With DFT (r2SCAN), we obtain for InNi4Ga3 (space group R-3m) (+3% uniaxial strain along [11-20]) a DOS near EF (about ±0.2 eV) of 0.414 states/eV per atom, an energy relative to the unstrained structure of 4.012 meV/atom and a uniaxial tensile stress (negative in compression) of 3.448 GPa.
With SCAN0, we obtain for C8H12N4 (space group P-1) (-2.4% uniaxial strain along [001]) a calculated smallest valence-to-conduction band gap at the same k-point of 5.942 eV.
Calculations on tetragonal Ni₃Fe (space group No. 139) (fixed Ni₃Sn cell) with rVV10 yield a DOS near EF (about ±0.2 eV) of 1.142 states/eV per atom, an average Fermi velocity of 2.210 10⁵ m/s, a spin polarization near the Fermi level of -69.41 % and a largest atomic spin magnetic moment of 2.917 μ_B. Experimentally, unstrained Fe0.25Ni0.75 (Pm-3m) has an ordered moment of 3.1 μB (single crystal, for Fe, 300 K, atomically ordered, neutron scattering).
With hybrid DFT (HSE06), we obtain for cubic ZnTiF₆ (zinc fluorotitanate) (space group No. 225) an a of 7.796 Å, a crystal density of 3.186 g/cc, a mean NN distance of 1.887 Å, a shortest bond length from Zn to its first coordination sphere of 2.032 Å and a longest center-to-vertex distance in the Zn coordination polyhedron of 2.032 Å.